When V4Mo3 intermetallic (I4/mmm, #139) is calculated with r²SCAN, the cell volume per atom is 14.2 Å^3/atom.
When CeNi2In intermetallic (Fm-3m, #225) is calculated with r²SCAN, the cell volume per atom is 17.5 Å^3/atom.
We ran r²SCAN+rVV10 on Ti2Se3 (titanium selenide) (R-3m, #166) and found that its cell volume per atom is 20.5 Å^3/atom.
We ran PET-MAD-S 1.6 (machine-learned potential) on Hg2Be3SSe4 (R3m, #160) and found that its cell volume per atom is 21.1 Å^3/atom.